MACE-MPA-0 (machine-learned potential) gives RuCo11 [Pmm2] (-1% biaxial strain in the (001) plane) a V/N of 11.0 Å^3/atom.

PBEsol gives Ta3Nb4Ru7 [P4mm, No. 99] (+0.75% (001) biaxial strain) a computed band gap Eg of 0.00 eV.